Ca1 Mg3 Te4 (Pmn21) by HSE06 => calculated bandgap 3.25 eV
ordered BaPTe0.5S2.5 (P-1) by HSE06 => calculated bandgap 2.69 eV
Gd4 K2 Na2 Nb2 O13 (C2/c) by r²SCAN => calculated bandgap 4.28 eV
Br2 I2 W1 (Cmmm) by r2SCAN+U+rVV10 => calculated bandgap 0.25 eV